Cu3As (P63/mmc) by DFT (r2SCAN) => net magnetic moment 0.00 μB per atom
cubic ScHO (F-43m) by hybrid DFT (HSE06) => net magnetic moment 0.00 μB per atom
monoclinic Tl$_{2}$Ag$_{2}$HgZn$_{3}$As$_{4}$Se$_{12}$ (C2) by DFT (r2SCAN) => net magnetic moment 0.00 μB per atom
tetragonal Ta$_{5}$VRe$_{4}$ (P4/mmm) by DFT (r2SCAN) => net magnetic moment 0.00 μB per atom
tetragonal AuGaTe$_{2}$ (I-42d) by DFT (r2SCAN) => net magnetic moment 0.00 μB per atom
Mg8Ag3In3 (P4/mmm) by DFT (PBEsol) => net magnetic moment 0.00 μB per atom
Sn2AsTe (R-3m) by DFT (r2SCAN) => net magnetic moment 0.00 μB per atom
cubic Sr$_{4}$SnBi$_{4}$ (P-43n) by r2SCAN+rVV10 => net magnetic moment 0.00 μB per atom
monoclinic Ta$_{3}$SeS$_{8}$ (P2$_{1}$/m) by vdW-DF-cx => net magnetic moment 0.00 μB per atom
monoclinic CuHfO$_{3}$ (P2$_{1}$/c) by r2SCAN+U (remark: the magnetic order is undecided) => net magnetic moment 0.20 μB per atom
Ra2LuTaO6 (P-3m1) by PBE0 => net magnetic moment 0.00 μB per atom
triclinic SrLaNb$_{2}$O$_{3}$N$_{3}$ (P1) by hybrid DFT (HSE06) => net magnetic moment 0.00 μB per atom
Mg3ZnO4 (Pm-3m) by DFT (r2SCAN) => net magnetic moment 0.00 μB per atom
trigonal Mg$_{2}$Zr$_{3}$C$_{2}$O$_{3}$ (P3m1) by DFT (r2SCAN) => net magnetic moment 0.00 μB per atom
monoclinic Tl$_{2}$InGaTe$_{4}$ (C2/c) by r2SCAN+rVV10 => net magnetic moment 0.00 μB per atom
orthorhombic ScTeCl (Pmmn) by optB86b-vdW => net magnetic moment 0.00 μB per atom